Simulation summary

With ωB97M-V//PBE0-D3(BJ), we obtain for the gas-phase reaction Pd(C5Me5)2 → Pd(C5Me5) + C5Me5 (remark: not checked against measurements; a ground state's spin is unsure) a Gibbs energy of reaction at 700 K and 1 bar of 91 kJ/mol.

Calculations on the gas-phase reaction Ti(NEtMe)(OMe)3 → Ti(OMe)3 + NEtMe with ωB97M-V//PBE0-D3(BJ) (remark: not checked against measurements; unsure, as CCSD(T) disagrees) yield a Gibbs energy of reaction at 700 K and 1 bar of 132 kJ/mol.